DFT results

crystal; symmetry; case; theory; remark; result
reaction Ti(CH3)(Cp)* → Ti(Cp)* + CH3* on Si-terminated C54-TiSi2(111); -; -; rev-vdW-DF2; this method puts whole depositions too far uphill; reaction energy (each species adsorbed separately) -1.15 eV
hydrogenated amorphous silicon, with 10% H (modelled as H12Si108); -; one CH4 molecule, at one cell's bottleneck, in a ring of 9 Si atoms, centred 1.64 Å from the nearest atom of the undisturbed glass, closest contact H to H 1.96 Å; transition-state theory on r2SCAN+rVV10; "not checked against measurements; a learned potential made the glass; bonds of the glass change; a lower path may be missing; uncertain by an order of magnitude or more; a real film may be far more permeable"; "log10 of the permeability in mol/(m s Pa) (that cell's, dilute gas, 25 °C) -116.9; log10 of the permeability in mol/(m s Pa) (that cell's, dilute gas, 200 °C) -79.4; log10 of the permeability in mol/(m s Pa) (that cell's, dilute gas, 400 °C) -60.3"
baddeleyite-type HfO2; -; O self-interstitial paired with an O self-interstitial, charge -1, spin 1/2, about C1 symmetry, nucleus: O with 3 Hf at 2.04 to 2.11 Å, 2.52 Å from the atom with the most spin; hybrid DFT (HSE06); this charge is never the stable one; "isotropic ¹⁷O hyperfine coupling a -8.82 MHz; axial ¹⁷O hyperfine coupling b (A∥ = a + 2b) -5.17 MHz; quadrupole coupling eQVzz/h of ¹⁷O 1.22 MHz; field-gradient asymmetry η 0.66; net spin on the atom (in its Voronoi cell) 0.028 electrons; net s spin on the atom (in its PAW sphere) 0.001 electrons"
CH3 on N/Ti-terminated TiN(100); -; -; rev-vdW-DF2; this method missed its lab check on binding energies; "harmonic free energy of adsorption at 10 Pa (200 °C) -0.68 eV; harmonic free energy of adsorption at 10 Pa (300 °C) -0.46 eV; harmonic free energy of adsorption at 10 Pa (400 °C) -0.24 eV"
yttrium and niobium co-doped tetragonal-phase HfO2 (P42/nmc), at 6.25% and 6.25% of cation sites, respectively; -; coherent with the (001) plane of the polar phase at 0% biaxial strain, in its own most stable orientation, one SQS supercell (Hf28Y2Nb2O64); r2SCAN+rVV10; the tetragonal cell is distorted, and is tetragonal only on average; "density 9.923 g/cm³; effective polar phonon frequency 195 cm-1"
am-In2O3; -; "hydroxyl's H at interstitial H (charge -1; with two electrons trapped on metals)"; HSE06 on r2SCAN geometries; "such values missed their lab check, which had only other elements; a learned potential made the glass; most sites may ionize in a larger cell; some sites aren't minima in HSE06; most sites include a lasting rearrangement of the glass; most sites are probably less stable than at charge +1"; "size of the quadrupole coupling C_Q of ²H (mean over 16 sites) 0.238 MHz; size of the quadrupole coupling C_Q of ²H (lowest of 16 sites) 0.184 MHz; size of the quadrupole coupling C_Q of ²H (highest of 16 sites) 0.294 MHz; scatter (1σ) of the size of the quadrupole coupling C_Q of ²H (over 16 sites) 0.034 MHz"
adsorbate-free Cu (111) facet; -; "F atom (bonded to 2 Cu of the surface; one of 3 alike) of reacted SF6 (split into F3S (with no bond to the surface) and 3 × F (on Cu)), adsorption density 1.14 nm⁻²"; RPBE ΔSCF on r2SCAN+rVV10 geometries; "its lab check passed, but had no case like this; other products may be lower"; core-level F 1s binding energy (from the Fermi level, calibrated to one measured line) 683.17 eV
F_i in a-In-Ga-Zn-O (In:Ga:Zn = 5:1:6); -; fluoride site at q = -1, bond lengths F–Zn 1.99 Å and F–In 2.06 Å, E_F at the CBM, referenced to ½F2; HISS; "a learned potential made the glass; not checked against measurements; one site in one model"; formation energy (charge -1) -3.61 eV
the reaction CHCCCHCHC* → CCHCHCCC* + H* on Al/Ir-terminated IrAl(110); -; -; RPBE//rev-vdW-DF2; -; activation barrier from the adsorbed reactant 0.95 eV
Ag; Fm-3m; W on Ag's site at the top of the slip by 1/6[11-2] on (111); DFT (r2SCAN); not checked against measurements; "segregation energy (on the site nearest the fault plane, negative if bound) 0.061 eV; segregation energy (on the lowest site near the fault, negative if bound) 0.003 eV; change in the fault energy per 1% of sites (estimated for a dilute random solution) 3.2 mJ/m²"
MnP-type NiSi; -; Ni-vacancy-assisted migration of Ni-site Zr, path: the lowest for long-range travel along one line; DFT (r2SCAN); "a rival form or path lies close; not checked against measurements"; "lowest principal value of the saddle's elastic dipole less the ground state's orientation average (positive if it expands the crystal) -2.0 eV; middle principal value of the saddle's elastic dipole less the ground state's orientation average (positive if it expands the crystal) 2.8 eV; highest principal value of the saddle's elastic dipole less the ground state's orientation average (positive if it expands the crystal) 22.5 eV"
Si–O bond cleavage in Si(OSiH3)2F-OSiH3 (a cluster model of SiO2) by H3PO4 together with H3O⁺ in aqueous solution; -; associative mechanism, 3 additional explicit waters, preformed etchant complex at 1 mol/L; ωB97M-V/SMD//B3LYP-D4; this method missed its lab check; "Gibbs energy barrier at 25 °C (largest rise from the reactants or any minimum reached first) 60.8 kJ/mol; log10 of the Eyring rate per bond in s⁻¹ (25 °C, 1 mol/L of preassociated etchant) 2.1"